monoclinic In4Ga3N7 [Cm], S_N center (site 6 of 7), sublattice concentration 1/21; r²SCAN; calculated largest gap near EF: 0.233 eV; calculated E_gap (HOMO-LUMO): 0.000 eV